Calculated properties

1. O-vacancy defect near the interface of an amorphous SiO₂ film on amorphous InGaZnO₄, 0.8 Å into the amorphous InGaZnO4 from interface 1, total charge 0, reaction: among the atoms of the O vacancy + H2, a step that breaks Ga-H, In-O, In-O, In-Si and O-H and forms Ga-H, In-O, In-O and Si-H: RPBE (remark: one path at one site in one model; not checked against measurements) energy of the initial state with respect to the neutral site plus free H₂ 0.21 eV, energy of the final state with respect to the neutral site plus free H₂ 0.10 eV